DFT results

Crystal, Symmetry, Method, Calculated minimum direct band gap [eV]
In2Al2P3As, P3m1, r2SCAN meta-GGA, 1.840